Relaxed structures from a DFT study of Y on Nb's site at the 1/2⟨111⟩ edge dislocation in Nb (Im-3m)

They can include metastable forms and reference structures, such as a clean host or a free molecule. Learned potentials proposed many of the starting structures, and made any amorphous part.

The defect in the dipole's cell (Nb413Y), relaxed in PBEsol with the first 234 atoms held:
414
Lattice="32.6508 0 0 0.5205 27.8185 -2.6723 0 0 8.0168" pbc="T T T"
Nb 3.41 17.716 -1.375
Nb 6.192 17.789 -1.361
Nb 11.879 22.409 -1.353
Nb 11.954 26.943 -1.353
Nb 9.033 27.004 -1.351
Nb 8.995 17.804 -1.336
Nb 11.789 17.762 -1.32
Nb 6.155 22.422 -1.344
Nb 9.017 22.437 -1.348
Nb 3.171 26.859 -1.346
Nb 6.121 26.969 -1.348
Nb 3.302 5.685 -0.053
Nb 6.39 5.885 -0.086
Nb 0.581 1.146 -0.026
Nb 15.481 1.141 0.003
Nb 3.584 1.307 -0.032
Nb 12.477 1.31 0.004
Nb 6.557 1.438 -0.029
Nb 9.505 1.443 -0.002
Nb 21.5 5.403 -0.008
Nb 27.224 5.407 -0.016
Nb 18.624 5.462 0.002
Nb 30.104 5.469 -0.021
Nb 0.351 5.561 -0.037
Nb 15.724 5.557 0.021
Nb 12.765 5.692 0.037
Nb 21.573 10.046 -0.038
Nb 24.371 10.016 -0.019
Nb 27.172 10.042 0.006
Nb 18.805 10.137 -0.041
Nb 29.946 10.129 0.016
Nb 16.091 10.279 -0.03
Nb 32.67 10.267 0.012
Nb 2.693 10.448 0
Nb 13.425 10.468 -0.014
Nb 5.356 10.669 -0.003
Nb 10.761 10.688 -0.009
Nb 8.059 10.792 -0.005
Nb 2.559 15.285 -0.034
Nb 13.566 15.306 0.016
Nb 5.293 15.411 -0.029
Nb 10.831 15.423 0.014
Nb 8.061 15.461 -0.008
Nb 5.227 20.105 -0.019
Nb 8.063 20.132 -0.009
Nb 10.899 20.116 -0.001
Nb 13.863 24.626 -0.031
Nb 5.172 24.683 -0.001
Nb 8.065 24.728 -0.011
Nb 10.952 24.707 -0.021
Nb 9.659 5.895 0.06
Nb 4.67 8.166 1.25
Nb 7.227 8.385 1.241
Nb 17.57 3.249 1.349
Nb 32.135 3.3 1.299
Nb 2.482 3.455 1.286
Nb 5.515 3.633 1.29
Nb 8.533 3.694 1.328
Nb 20.587 7.726 1.312
Nb 23.418 7.691 1.316
Nb 26.255 7.699 1.328
Nb 29.085 7.746 1.334
Nb 17.778 7.8 1.318
Nb 31.895 7.833 1.331
Nb 15.009 7.916 1.344
Nb 2.006 7.959 1.305
Nb 17.977 12.588 1.302
Nb 31.684 12.628 1.341
Nb 1.711 12.812 1.332
Nb 15.299 12.77 1.318
Nb 4.395 12.996 1.317
Nb 12.624 12.958 1.338
Nb 7.131 13.103 1.322
Nb 9.905 13.091 1.343
Nb 4.333 17.747 1.3
Nb 7.125 17.8 1.319
Nb 9.928 17.796 1.343
Nb 4.239 22.39 1.33
Nb 7.11 22.431 1.327
Nb 9.97 22.432 1.323
Nb 12.837 22.391 1.317
Nb 4.16 26.903 1.324
Nb 12.938 26.906 1.319
Nb 7.095 26.991 1.324
Nb 10.002 26.994 1.32
Nb 14.587 3.4 1.363
Nb 11.556 3.588 1.361
Nb 12.324 8.103 1.392
Nb 9.76 8.363 1.449
Nb 12.713 17.734 1.354
Nb 1.583 1.199 2.643
Nb 4.579 1.356 2.639
Nb 7.54 1.46 2.65
Nb 31.067 5.497 2.647
Nb 1.327 5.598 2.631
Nb 4.307 5.744 2.611
Nb 7.445 5.911 2.619
Nb 22.504 10.029 2.639
Nb 19.723 10.1 2.63
Nb 16.988 10.227 2.637
Nb 3.465 15.334 2.638
Nb 6.213 15.436 2.649
Nb 11.918 24.685 2.648
Nb 13.477 1.254 2.675
Nb 10.491 1.409 2.674
Nb 19.585 5.438 2.669
Nb 22.454 5.392 2.662
Nb 25.314 5.388 2.658
Nb 28.182 5.424 2.655
Nb 16.697 5.521 2.687
Nb 13.761 5.641 2.702
Nb 10.708 5.841 2.738
Nb 25.306 10.019 2.662
Nb 28.101 10.064 2.683
Nb 30.86 10.171 2.688
Nb 0.913 10.322 2.68
Nb 14.311 10.4 2.653
Nb 3.578 10.52 2.668
Nb 11.655 10.622 2.663
Nb 6.257 10.727 2.669
Nb 8.96 10.781 2.669
Nb 14.467 15.253 2.684
Nb 11.748 15.392 2.689
Nb 8.987 15.458 2.673
Nb 6.172 20.118 2.656
Nb 9.008 20.131 2.667
Nb 11.842 20.102 2.672
Nb 3.228 24.626 2.676
Nb 6.139 24.705 2.668
Nb 9.026 24.729 2.659
Nb 5.519 8.267 3.889
Nb 0.478 3.348 3.967
Nb 15.587 3.345 4.031
Nb 3.492 3.516 3.958
Nb 12.568 3.525 4.036
Nb 6.523 3.672 3.973
Nb 9.539 3.677 4.014
Nb 21.529 7.71 3.985
Nb 24.364 7.689 3.992
Nb 27.2 7.711 4.003
Nb 18.711 7.77 3.987
Nb 30.025 7.771 4.008
Nb 0.172 7.871 3.996
Nb 15.926 7.873 4.006
Nb 2.905 8.016 3.965
Nb 13.208 8.029 4.043
Nb 8.07 8.384 3.988
Nb 16.19 12.708 3.986
Nb 32.579 12.689 4.011
Nb 2.602 12.876 4
Nb 13.518 12.897 4.004
Nb 5.299 13.046 3.986
Nb 8.057 13.111 4.001
Nb 10.819 13.059 4.019
Nb 13.632 17.699 4.026
Nb 5.261 17.772 3.977
Nb 8.06 17.805 4
Nb 10.86 17.782 4.021
Nb 5.198 22.408 4.001
Nb 8.063 22.436 3.999
Nb 10.923 22.423 3.994
Nb 5.144 26.94 3.997
Nb 13.928 26.86 3.991
Nb 8.065 27.003 3.995
Nb 10.976 26.972 3.992
Nb 10.613 8.295 4.126
Nb 14.479 1.197 5.348
Nb 2.585 1.254 5.315
Nb 5.571 1.402 5.312
Nb 11.483 1.362 5.349
Nb 8.523 1.462 5.334
Nb 20.543 5.418 5.339
Nb 23.407 5.386 5.333
Nb 26.268 5.395 5.329
Nb 29.142 5.445 5.326
Nb 32.032 5.528 5.313
Nb 2.31 5.639 5.299
Nb 5.342 5.82 5.266
Nb 23.437 10.02 5.318
Nb 26.24 10.027 5.343
Nb 20.645 10.069 5.304
Nb 17.893 10.18 5.306
Nb 15.199 10.337 5.321
Nb 1.804 10.383 5.349
Nb 12.541 10.544 5.335
Nb 4.464 10.599 5.34
Nb 9.86 10.743 5.339
Nb 7.158 10.771 5.339
Nb 1.658 15.23 5.313
Nb 4.376 15.377 5.312
Nb 7.136 15.454 5.328
Nb 4.285 20.088 5.324
Nb 7.117 20.128 5.332
Nb 9.954 20.126 5.343
Nb 12.782 20.083 5.344
Nb 4.203 24.656 5.346
Nb 7.102 24.72 5.337
Nb 9.988 24.722 5.328
Nb 12.888 24.658 5.317
Nb 17.661 5.49 5.352
Nb 14.746 5.596 5.37
Nb 11.752 5.76 5.393
Nb 8.58 5.912 5.356
Nb 29.026 10.093 5.359
Nb 31.768 10.217 5.36
Nb 15.363 15.196 5.351
Nb 9.91 15.445 5.353
Nb 12.66 15.353 5.362
Nb 31.147 3.257 6.648
Nb 1.477 3.4 6.634
Nb 4.504 3.579 6.631
Nb 3.794 8.084 6.621
Nb 6.368 8.347 6.551
Nb 16.581 3.294 6.699
Nb 13.58 3.459 6.709
Nb 10.547 3.64 6.699
Nb 7.53 3.692 6.659
Nb 19.647 7.746 6.658
Nb 22.473 7.699 6.658
Nb 25.31 7.691 6.669
Nb 28.143 7.726 6.677
Nb 16.848 7.834 6.669
Nb 30.961 7.8 6.679
Nb 1.093 7.912 6.66
Nb 14.101 7.968 6.701
Nb 8.903 8.386 6.742
Nb 17.082 12.647 6.652
Nb 0.82 12.751 6.68
Nb 14.409 12.833 6.669
Nb 3.497 12.938 6.667
Nb 11.725 13.014 6.689
Nb 6.211 13.083 6.66
Nb 8.982 13.107 6.681
Nb 11.458 8.194 6.768
Nb 23.645 21.867 -1.528
Nb 25.294 16.986 -1.358
Nb 28 17.179 -1.362
Nb 30.65 17.411 -1.372
Nb 0.677 17.586 -1.379
Nb 20.583 22.103 -1.38
Nb 17.641 22.236 -1.369
Nb 14.752 22.337 -1.358
Nb 20.904 26.491 -1.358
Nb 17.912 26.652 -1.36
Nb 14.916 26.813 -1.355
Nb 22.576 17.086 -1.347
Nb 19.912 17.313 -1.339
Nb 17.254 17.507 -1.326
Nb 14.546 17.656 -1.319
Nb 27.124 21.989 -1.315
Nb 30.136 22.169 -1.333
Nb 33.051 22.282 -1.337
Nb 3.282 22.368 -1.342
Nb 23.882 26.37 -1.349
Nb 26.854 26.431 -1.343
Nb 29.839 26.556 -1.335
Nb 32.835 26.714 -1.339
Nb 24.403 19.302 -0.076
Nb 21.885 19.598 -0.092
Nb 24.356 0.821 -0.012
Nb 21.439 0.86 -0.015
Nb 27.273 0.866 -0.008
Nb 18.477 0.987 -0.006
Nb 30.235 0.995 -0.017
Nb 24.36 5.385 -0.013
Nb 24.37 14.678 -0.022
Nb 27.149 14.737 0.004
Nb 21.614 14.769 -0.035
Nb 18.927 14.95 -0.012
Nb 29.852 14.916 -0.015
Nb 16.258 15.136 0.002
Nb 32.521 15.108 -0.026
Nb 19.246 19.816 -0.025
Nb 29.553 19.774 -0.001
Nb 32.273 19.933 -0.02
Nb 2.409 20.038 -0.027
Nb 16.506 19.956 -0.005
Nb 13.717 20.057 0.001
Nb 22.833 24.178 -0.05
Nb 19.798 24.339 -0.042
Nb 25.924 24.261 -0.043
Nb 28.936 24.304 0.013
Nb 16.802 24.5 -0.036
Nb 31.944 24.465 0.011
Nb 2.253 24.591 0.005
Nb 26.962 19.484 0.075
Nb 23.394 3.097 1.325
Nb 26.282 3.113 1.317
Nb 20.499 3.152 1.336
Nb 29.188 3.185 1.31
Nb 20.684 12.439 1.294
Nb 23.442 12.355 1.306
Nb 26.226 12.365 1.336
Nb 28.981 12.464 1.348
Nb 23.478 17.013 1.32
Nb 26.198 17.024 1.313
Nb 20.79 17.233 1.326
Nb 28.886 17.258 1.311
Nb 18.142 17.445 1.342
Nb 31.538 17.473 1.298
Nb 1.582 17.633 1.294
Y 24.862 21.871 1.325
Nb 21.543 22.051 1.301
Nb 28.177 22.067 1.336
Nb 18.616 22.197 1.304
Nb 31.106 22.207 1.338
Nb 1.357 22.312 1.332
Nb 15.715 22.307 1.311
Nb 24.872 26.38 1.325
Nb 21.901 26.457 1.305
Nb 27.843 26.466 1.344
Nb 18.907 26.604 1.308
Nb 30.837 26.611 1.34
Nb 1.183 26.765 1.331
Nb 15.912 26.762 1.315
Nb 15.456 17.61 1.351
Nb 22.521 14.723 2.635
Nb 0.763 15.17 2.643
Nb 22.716 19.468 2.556
Nb 20.133 19.754 2.635
Nb 0.545 19.972 2.647
Nb 3.347 20.065 2.647
Nb 20.799 24.294 2.633
Nb 17.792 24.457 2.633
Nb 14.834 24.589 2.64
Nb 22.409 0.848 2.658
Nb 25.323 0.839 2.665
Nb 19.468 0.941 2.661
Nb 28.261 0.913 2.665
Nb 31.236 1.046 2.653
Nb 16.478 1.09 2.672
Nb 25.302 14.68 2.662
Nb 28.056 14.789 2.673
Nb 19.817 14.887 2.654
Nb 30.741 14.982 2.653
Nb 17.148 15.074 2.67
Nb 25.274 19.305 2.722
Nb 27.793 19.621 2.721
Nb 30.443 19.837 2.661
Nb 17.425 19.916 2.661
Nb 14.65 20.027 2.672
Nb 26.899 24.185 2.698
Nb 23.809 24.259 2.693
Nb 29.936 24.348 2.687
Nb 32.934 24.507 2.68
Nb 21.468 3.129 4.006
Nb 24.358 3.099 3.996
Nb 27.249 3.135 3.987
Nb 18.551 3.213 4.015
Nb 30.167 3.22 3.98
Nb 24.371 12.349 3.989
Nb 21.599 12.403 3.968
Nb 27.149 12.391 4.015
Nb 18.873 12.534 3.97
Nb 29.888 12.515 4.021
Nb 24.381 16.981 3.99
Nb 27.101 17.103 3.981
Nb 21.676 17.159 3.998
Nb 29.764 17.34 3.976
Nb 19.028 17.383 4.011
Nb 32.428 17.534 3.967
Nb 16.357 17.56 4.021
Nb 2.495 17.677 3.967
Nb 22.603 21.975 3.958
Nb 29.139 22.117 4.021
Nb 19.586 22.158 3.975
Nb 32.081 22.245 4.01
Nb 2.321 22.341 4.002
Nb 16.672 22.275 3.979
Nb 13.792 22.365 3.988
Nb 22.889 26.426 3.991
Nb 25.861 26.375 3.998
Nb 19.905 26.55 3.984
Nb 28.84 26.499 4.007
Nb 16.911 26.708 3.986
Nb 31.834 26.658 4.008
Nb 2.179 26.814 4
Nb 26.083 21.879 4.175
Nb 23.567 19.403 5.216
Nb 23.389 0.837 5.328
Nb 20.45 0.906 5.328
Nb 26.304 0.853 5.336
Nb 29.244 0.949 5.334
Nb 17.475 1.04 5.341
Nb 32.233 1.095 5.322
Nb 23.441 14.698 5.312
Nb 26.229 14.706 5.345
Nb 20.714 14.831 5.318
Nb 28.954 14.856 5.337
Nb 18.037 15.013 5.337
Nb 31.631 15.046 5.321
Nb 21.013 19.687 5.285
Nb 18.337 19.871 5.328
Nb 31.357 19.89 5.328
Nb 1.476 20.008 5.317
Nb 15.58 19.995 5.344
Nb 24.866 24.125 5.334
Nb 21.81 24.225 5.311
Nb 18.784 24.4 5.305
Nb 15.813 24.547 5.312
Nb 1.275 24.552 5.349
Nb 26.112 19.416 5.44
Nb 28.67 19.708 5.362
Nb 27.923 24.234 5.352
Nb 30.951 24.409 5.355
Nb 22.517 12.376 6.643
Nb 19.775 12.485 6.638
Nb 22.434 3.108 6.676
Nb 25.322 3.1 6.667
Nb 19.529 3.177 6.685
Nb 28.218 3.159 6.657
Nb 25.297 12.352 6.671
Nb 28.067 12.424 6.691
Nb 30.79 12.568 6.69

The defect in the dipole's cell (Nb413Y), relaxed in PBEsol with the first 233 atoms held:
414
Lattice="32.6508 0 0 0.5205 27.8185 -2.6723 0 0 8.0168" pbc="T T T"
Nb 3.41 17.716 -1.375
Nb 6.192 17.789 -1.361
Nb 11.879 22.409 -1.353
Nb 11.954 26.943 -1.353
Nb 9.033 27.004 -1.351
Nb 8.995 17.804 -1.336
Nb 11.789 17.762 -1.32
Nb 3.279 22.367 -1.34
Nb 6.155 22.422 -1.344
Nb 9.017 22.437 -1.348
Nb 3.171 26.859 -1.346
Nb 6.121 26.969 -1.348
Nb 3.302 5.685 -0.053
Nb 6.39 5.885 -0.086
Nb 0.581 1.146 -0.026
Nb 3.584 1.307 -0.032
Nb 12.477 1.31 0.004
Nb 6.557 1.438 -0.029
Nb 9.505 1.443 -0.002
Nb 21.5 5.403 -0.008
Nb 24.36 5.384 -0.013
Nb 27.224 5.407 -0.016
Nb 18.624 5.462 0.002
Nb 30.104 5.469 -0.021
Nb 0.351 5.561 -0.037
Nb 15.724 5.557 0.021
Nb 12.765 5.692 0.037
Nb 21.573 10.046 -0.038
Nb 24.371 10.016 -0.019
Nb 27.172 10.042 0.006
Nb 18.805 10.137 -0.041
Nb 29.946 10.129 0.016
Nb 16.091 10.279 -0.03
Nb 32.67 10.267 0.012
Nb 2.693 10.448 0
Nb 13.425 10.468 -0.014
Nb 5.356 10.669 -0.003
Nb 10.761 10.688 -0.009
Nb 8.059 10.792 -0.005
Nb 2.559 15.285 -0.034
Nb 13.566 15.306 0.016
Nb 5.293 15.411 -0.029
Nb 10.831 15.423 0.014
Nb 8.061 15.461 -0.008
Nb 5.227 20.105 -0.019
Nb 8.063 20.132 -0.009
Nb 10.899 20.116 -0.001
Nb 2.25 24.59 0.007
Nb 5.172 24.683 -0.001
Nb 8.065 24.728 -0.011
Nb 10.952 24.707 -0.021
Nb 9.659 5.895 0.06
Nb 4.67 8.166 1.25
Nb 7.227 8.385 1.241
Nb 32.135 3.3 1.299
Nb 2.482 3.455 1.286
Nb 5.515 3.633 1.29
Nb 8.533 3.694 1.328
Nb 20.587 7.726 1.312
Nb 23.418 7.691 1.316
Nb 26.255 7.699 1.328
Nb 29.085 7.746 1.334
Nb 17.778 7.8 1.318
Nb 31.895 7.833 1.331
Nb 15.009 7.916 1.344
Nb 2.006 7.959 1.305
Nb 31.684 12.628 1.341
Nb 1.711 12.812 1.332
Nb 15.299 12.77 1.318
Nb 4.395 12.996 1.317
Nb 12.624 12.958 1.338
Nb 7.131 13.103 1.322
Nb 9.905 13.091 1.343
Nb 4.333 17.747 1.3
Nb 7.125 17.8 1.319
Nb 9.928 17.796 1.343
Nb 4.239 22.39 1.33
Nb 7.11 22.431 1.327
Nb 9.97 22.432 1.323
Nb 4.16 26.903 1.324
Nb 12.938 26.906 1.319
Nb 7.095 26.991 1.324
Nb 10.002 26.994 1.32
Nb 14.587 3.4 1.363
Nb 11.556 3.588 1.361
Nb 12.324 8.103 1.392
Nb 9.76 8.363 1.449
Nb 12.713 17.734 1.354
Nb 1.583 1.199 2.643
Nb 4.579 1.356 2.639
Nb 7.54 1.46 2.65
Nb 31.067 5.497 2.647
Nb 1.327 5.598 2.631
Nb 4.307 5.744 2.611
Nb 7.445 5.911 2.619
Nb 22.504 10.029 2.639
Nb 19.723 10.1 2.63
Nb 16.988 10.227 2.637
Nb 0.761 15.171 2.644
Nb 3.465 15.334 2.638
Nb 6.213 15.436 2.649
Nb 3.344 20.066 2.65
Nb 11.918 24.685 2.648
Nb 13.477 1.254 2.675
Nb 10.491 1.409 2.674
Nb 19.585 5.438 2.669
Nb 22.454 5.392 2.662
Nb 25.314 5.388 2.658
Nb 28.182 5.424 2.655
Nb 16.697 5.521 2.687
Nb 13.761 5.641 2.702
Nb 10.708 5.841 2.738
Nb 25.306 10.019 2.662
Nb 28.101 10.064 2.683
Nb 30.86 10.171 2.688
Nb 0.913 10.322 2.68
Nb 14.311 10.4 2.653
Nb 3.578 10.52 2.668
Nb 11.655 10.622 2.663
Nb 6.257 10.727 2.669
Nb 8.96 10.781 2.669
Nb 14.467 15.253 2.684
Nb 11.748 15.392 2.689
Nb 8.987 15.458 2.673
Nb 6.172 20.118 2.656
Nb 9.008 20.131 2.667
Nb 11.842 20.102 2.672
Nb 3.228 24.626 2.676
Nb 6.139 24.705 2.668
Nb 9.026 24.729 2.659
Nb 5.519 8.267 3.889
Nb 30.165 3.218 3.98
Nb 0.478 3.348 3.967
Nb 15.587 3.345 4.031
Nb 3.492 3.516 3.958
Nb 12.568 3.525 4.036
Nb 6.523 3.672 3.973
Nb 9.539 3.677 4.014
Nb 21.529 7.71 3.985
Nb 24.364 7.689 3.992
Nb 27.2 7.711 4.003
Nb 18.711 7.77 3.987
Nb 30.025 7.771 4.008
Nb 0.172 7.871 3.996
Nb 15.926 7.873 4.006
Nb 2.905 8.016 3.965
Nb 13.208 8.029 4.043
Nb 8.07 8.384 3.988
Nb 16.19 12.708 3.986
Nb 32.579 12.689 4.011
Nb 2.602 12.876 4
Nb 13.518 12.897 4.004
Nb 5.299 13.046 3.986
Nb 8.057 13.111 4.001
Nb 10.819 13.059 4.019
Nb 2.492 17.678 3.969
Nb 5.261 17.772 3.977
Nb 8.06 17.805 4
Nb 10.86 17.782 4.021
Nb 5.198 22.408 4.001
Nb 8.063 22.436 3.999
Nb 10.923 22.423 3.994
Nb 2.176 26.812 4.002
Nb 5.144 26.94 3.997
Nb 8.065 27.003 3.995
Nb 10.976 26.972 3.992
Nb 10.613 8.295 4.126
Nb 14.479 1.197 5.348
Nb 2.585 1.254 5.315
Nb 5.571 1.402 5.312
Nb 11.483 1.362 5.349
Nb 8.523 1.462 5.334
Nb 20.543 5.418 5.339
Nb 26.268 5.395 5.329
Nb 29.142 5.445 5.326
Nb 32.032 5.528 5.313
Nb 2.31 5.639 5.299
Nb 5.342 5.82 5.266
Nb 23.437 10.02 5.318
Nb 26.24 10.027 5.343
Nb 20.645 10.069 5.304
Nb 17.893 10.18 5.306
Nb 15.199 10.337 5.321
Nb 1.804 10.383 5.349
Nb 12.541 10.544 5.335
Nb 4.464 10.599 5.34
Nb 9.86 10.743 5.339
Nb 7.158 10.771 5.339
Nb 1.658 15.23 5.313
Nb 4.376 15.377 5.312
Nb 7.136 15.454 5.328
Nb 4.285 20.088 5.324
Nb 7.117 20.128 5.332
Nb 9.954 20.126 5.343
Nb 4.203 24.656 5.346
Nb 7.102 24.72 5.337
Nb 9.988 24.722 5.328
Nb 12.888 24.658 5.317
Nb 17.661 5.49 5.352
Nb 14.746 5.596 5.37
Nb 11.752 5.76 5.393
Nb 8.58 5.912 5.356
Nb 29.026 10.093 5.359
Nb 31.768 10.217 5.36
Nb 9.91 15.445 5.353
Nb 12.66 15.353 5.362
Nb 31.147 3.257 6.648
Nb 1.477 3.4 6.634
Nb 4.504 3.579 6.631
Nb 3.794 8.084 6.621
Nb 6.368 8.347 6.551
Nb 16.581 3.294 6.699
Nb 13.58 3.459 6.709
Nb 10.547 3.64 6.699
Nb 7.53 3.692 6.659
Nb 19.647 7.746 6.658
Nb 22.473 7.699 6.658
Nb 25.31 7.691 6.669
Nb 28.143 7.726 6.677
Nb 16.848 7.834 6.669
Nb 30.961 7.8 6.679
Nb 1.093 7.912 6.66
Nb 14.101 7.968 6.701
Nb 8.903 8.386 6.742
Nb 17.082 12.647 6.652
Nb 30.786 12.571 6.689
Nb 0.82 12.751 6.68
Nb 14.409 12.833 6.669
Nb 3.497 12.938 6.667
Nb 11.725 13.014 6.689
Nb 6.211 13.083 6.66
Nb 8.982 13.107 6.681
Nb 11.458 8.194 6.768
Nb 22.566 17.037 -1.352
Nb 25.285 17.006 -1.358
Nb 27.979 17.211 -1.36
Nb 30.631 17.42 -1.372
Nb 0.668 17.584 -1.377
Y 23.893 21.874 -1.354
Nb 20.578 22.095 -1.358
Nb 17.654 22.238 -1.364
Nb 14.756 22.343 -1.357
Nb 20.917 26.489 -1.358
Nb 17.917 26.649 -1.359
Nb 14.919 26.811 -1.354
Nb 19.886 17.281 -1.346
Nb 17.237 17.498 -1.328
Nb 14.542 17.657 -1.318
Nb 27.213 22.026 -1.327
Nb 30.143 22.168 -1.33
Nb 33.047 22.274 -1.336
Nb 23.894 26.383 -1.339
Nb 26.862 26.44 -1.319
Nb 29.849 26.57 -1.325
Nb 32.841 26.717 -1.336
Nb 21.812 19.504 -0.109
Nb 24.349 0.834 0.003
Nb 21.431 0.867 -0.006
Nb 27.281 0.886 0.001
Nb 18.478 0.98 -0.003
Nb 30.243 1.004 -0.013
Nb 15.479 1.142 0.003
Nb 21.612 14.749 -0.04
Nb 24.387 14.678 -0.017
Nb 27.147 14.756 -0.001
Nb 18.916 14.936 -0.017
Nb 29.84 14.929 -0.019
Nb 16.25 15.132 0.001
Nb 32.514 15.112 -0.027
Nb 24.372 19.301 0.025
Nb 19.22 19.804 -0.029
Nb 29.524 19.789 -0.005
Nb 32.264 19.928 -0.021
Nb 2.406 20.035 -0.025
Nb 16.498 19.96 -0.006
Nb 13.714 20.061 0.002
Nb 25.924 24.162 0.029
Nb 19.818 24.336 -0.034
Nb 22.833 24.272 0.023
Nb 28.955 24.308 0.02
Nb 16.812 24.502 -0.033
Nb 31.953 24.463 0.013
Nb 13.859 24.627 -0.028
Nb 26.891 19.573 0.061
Nb 20.498 3.149 1.34
Nb 23.393 3.101 1.33
Nb 26.281 3.119 1.321
Nb 29.19 3.189 1.313
Nb 17.568 3.25 1.349
Nb 20.687 12.434 1.292
Nb 23.452 12.354 1.308
Nb 26.232 12.371 1.336
Nb 28.981 12.472 1.347
Nb 17.972 12.584 1.3
Nb 23.469 16.994 1.319
Nb 26.188 17.073 1.309
Nb 20.769 17.2 1.326
Nb 28.859 17.289 1.306
Nb 18.124 17.437 1.341
Nb 31.52 17.481 1.297
Nb 1.577 17.632 1.295
Nb 21.629 22.011 1.29
Nb 18.623 22.199 1.308
Nb 31.119 22.205 1.343
Nb 1.36 22.307 1.333
Nb 15.712 22.314 1.312
Nb 12.834 22.392 1.319
Nb 24.884 26.366 1.335
Nb 21.908 26.45 1.327
Nb 27.856 26.467 1.343
Nb 18.917 26.591 1.318
Nb 30.844 26.615 1.342
Nb 1.187 26.767 1.332
Nb 15.918 26.759 1.318
Nb 15.448 17.611 1.353
Nb 28.174 22.077 1.357
Nb 25.106 21.859 1.498
Nb 22.664 19.436 2.534
Nb 22.529 14.714 2.635
Nb 19.811 14.875 2.646
Nb 30.732 14.991 2.65
Nb 20.103 19.737 2.623
Nb 0.541 19.968 2.647
Nb 20.832 24.26 2.645
Nb 17.804 24.445 2.64
Nb 14.836 24.589 2.644
Nb 22.414 0.847 2.665
Nb 25.328 0.84 2.673
Nb 19.466 0.939 2.664
Nb 28.259 0.916 2.669
Nb 31.237 1.048 2.655
Nb 16.479 1.088 2.675
Nb 25.315 14.694 2.666
Nb 28.049 14.815 2.664
Nb 17.14 15.069 2.668
Nb 27.759 19.66 2.701
Nb 30.432 19.843 2.66
Nb 17.413 19.918 2.662
Nb 14.646 20.034 2.676
Nb 23.893 24.131 2.664
Nb 26.946 24.205 2.686
Nb 29.97 24.367 2.69
Nb 32.945 24.51 2.682
Nb 25.207 19.393 2.757
Nb 22.672 21.899 3.813
Nb 21.466 3.123 4.01
Nb 24.357 3.096 4.001
Nb 27.248 3.138 3.99
Nb 18.552 3.208 4.019
Nb 24.378 12.349 3.99
Nb 21.602 12.398 3.965
Nb 27.153 12.396 4.013
Nb 18.871 12.529 3.967
Nb 29.887 12.52 4.018
Nb 24.382 16.981 3.988
Nb 21.667 17.121 3.998
Nb 27.092 17.141 3.983
Nb 19.008 17.365 4.008
Nb 29.744 17.358 3.974
Nb 32.418 17.534 3.967
Nb 16.347 17.56 4.022
Nb 13.628 17.699 4.027
Nb 26.145 21.959 4.031
Nb 19.622 22.144 3.971
Nb 29.171 22.13 4.016
Nb 32.089 22.243 4.012
Nb 2.321 22.338 4.005
Nb 16.681 22.277 3.981
Nb 13.793 22.369 3.991
Nb 22.903 26.387 4.003
Nb 25.875 26.414 4.01
Nb 19.917 26.529 3.994
Nb 28.853 26.52 4.017
Nb 16.919 26.7 3.989
Nb 31.843 26.668 4.01
Nb 13.925 26.861 3.992
Nb 23.501 19.318 5.245
Nb 23.382 0.825 5.342
Nb 26.295 0.846 5.345
Nb 20.457 0.886 5.337
Nb 17.483 1.031 5.346
Nb 29.246 0.957 5.335
Nb 32.237 1.099 5.322
Nb 23.406 5.387 5.333
Nb 23.455 14.685 5.317
Nb 26.238 14.714 5.345
Nb 20.708 14.805 5.309
Nb 28.949 14.869 5.329
Nb 18.029 15.005 5.335
Nb 31.623 15.051 5.32
Nb 20.982 19.65 5.264
Nb 18.33 19.866 5.326
Nb 31.344 19.888 5.329
Nb 1.472 20.002 5.319
Nb 15.576 19.999 5.345
Nb 12.778 20.084 5.346
Nb 21.859 24.205 5.299
Nb 24.949 24.255 5.304
Nb 18.818 24.382 5.308
Nb 15.823 24.545 5.314
Nb 15.359 15.194 5.351
Nb 26.058 19.453 5.425
Nb 28.64 19.725 5.351
Nb 27.955 24.267 5.363
Nb 30.962 24.421 5.362
Nb 1.276 24.551 5.353
Nb 22.525 12.369 6.643
Nb 19.775 12.477 6.637
Nb 22.428 3.106 6.676
Nb 25.316 3.103 6.667
Nb 19.525 3.177 6.687
Nb 28.214 3.159 6.659
Nb 25.307 12.353 6.672
Nb 28.07 12.429 6.689
